formula & space group & system & theory & remark & result & expt. \\
\hline
BiSbTe$_{3}$ & - & Bi$_{\mathrm{Sb}}^{×}$ defect in a sheet, supercell of 20 atoms & HSE06@PBE & - & electron affinity 4.06 eV & - \\
GaIn$_{2}$Sc$_{3}$N$_{6}$ & P2/m, No. 10 & - & PBE0 & doubtful: it includes the strain energy of another functional's geometry & enthalpy of mixing ΔH$_{mix}$ from the P2/m end members ScInN$_{2}$ and ScGaN$_{2}$ 25.93 meV/atom & - \\
Co & - & (0001) film, roughly 10 Å in thickness, outermost Co sites occupied by Ni & DFT-PBE & - & density of electronic states g(E) within roughly 0.2 eV on either side of the Fermi level 1.208 states/eV per atom; spin polarisation near the Fermi level -74.34 %; maximum local spin moment 1.658 μB & - \\
SiC & Amm2 & Ga substituting for Si (next to 4 C), under +3% of biaxial strain in the (001) plane (on the ordered crystal's own axes), 1 in 16 & DFT-PBE & - & calculated width of the largest electronic gap close to E$_{F}$ 0.740 eV; calculated highest occupied to lowest unoccupied eigenvalue gap 0.000 eV & undoped SiC (6H, P63mc): band gap = 3.03 eV (300 K) \\
WNbS$_{2}$Se$_{2}$ & P3m1, No. 156 & V$_{\mathrm{S}}^{×}$ defect (next to 3 W), supercell of 24 atoms & PBE+D3(BJ) & - & mean radial shift ⟨Δr⟩ of the defect's first neighbours (negative if inward) -0.035 Å; displacement d$_{max}$ of the most displaced host atom 0.041 Å & - \\
CuSnO$_{2}$ & P4mm, No. 99 & - & PBE+D3(BJ) & doubtful & density of electronic states g(E) within roughly 0.4 eV on either side of the Fermi level 0.397 states/eV per atom & - \\
tetradymite-type Bi$_{2}$Se$_{2}$Te & - & sheet, 1 layer thick & HSE06@PBE & - & electron affinity 4.49 eV & - \\
NbTiSe$_{2}$Te$_{2}$ & Pm, No. 6 & I$_{\mathrm{Se}}$ defect (next to 1 Nb and 2 Ti), 1 out of 8 & PBE+D3(BJ) & - & lattice constant a 6.196 Å; lattice constant b 3.574 Å; c 6.407 Å; average distance from the dopant site to its 3 nearest neighbors 2.805 Å; relative change in volume per atom 2.543 % & - \\
Mo$_{2}$CrW$_{3}$N$_{6}$ & R3, No. 146 & - & optB86b-vdW & doubtful: it includes the strain energy of another functional's geometry & enthalpy of mixing ΔH$_{mix}$ from the R3 end members WMoN$_{2}$ and WCrN$_{2}$ 5.930 meV/atom & - \\
GaBiO$_{3}$(11$\bar{2}$0) slab & R3c, No. 161 & 5.5 Å thick film & DFT-PBEsol & - & ionization potential (IP) 5.21 eV & - \\
Pt$_{3}$Sc$_{2}$Si$_{2}$(010) slab & Pbam, No. 55 & 13.0 Å thick film & DFT-PBEsol & - & work function φ 3.71 eV & - \\
NaSi$_{2}$ & P4$_{1}$32, No. 213 & Na$_{\mathrm{Si}}^{×}$ defect, 24-atom simulation cell, Na-rich chemical potentials & DFT (r2SCAN) & - & formation energy 1.15 eV & - \\